Calculated properties

When 4H(a)-TaSe2 is calculated with rev-vdW-DF2 (remark: doubtful: it includes the strain energy of another functional's geometry), the formation energy is -0.81 eV per atom.
When SrCu in R-3m is calculated with DFT-r2SCAN, the formation energy is -0.08 eV per atom.
We ran SevenNet-0+D3(BJ) (machine-learned potential) on CsRbLi2SiO4 in P-1 and found that its formation energy is -2.32 eV per atom.
We ran MACE-MPA-0 (machine-learned potential) on Pt2In3 in P-3m1 and found that its formation energy is -0.49 eV per atom.
We ran DFT-PBEsol on Sr3Fe2PbO9 in P-3m1 and found that its formation energy is -1.93 eV per atom.
We ran r2SCAN+D3(BJ) on a free-standing 2D crystal of Hf2S3Se in P2_1/m (1L nanosheet) and found that its formation energy is -1.73 eV per atom.
When ZrNi2Si2 in P4/nmm is calculated with DFT-PBEsol, the formation energy is -0.89 eV per atom.
We ran DFT-r2SCAN on Hf3TiP5 in Cm and found that its formation energy is -1.16 eV per atom.
We ran DFT (LDA) on Pt4Au3 in R-3m (remark: doubtful: it includes the strain energy of another functional's geometry) and found that its formation energy is 0.06 eV per atom.
We ran DFT-r2SCAN on Ba2Ta2O7 in C2/m and found that its formation energy is -3.16 eV per atom.
We ran DFT (LDA) on Ti3Ru2 in P4/mmm (remark: doubtful: it includes the strain energy of another functional's geometry) and found that its formation energy is -0.62 eV per atom.
When Cd4ZnSe2Te3 in Imm2 is calculated with DFT-r2SCAN, the formation energy is -0.63 eV per atom.